DFT results

InPt3(0001) surface (space group P6_3/mmc, No. 194), film thickness 4.6 Å by PBEsol => vacuum work function 5.08 eV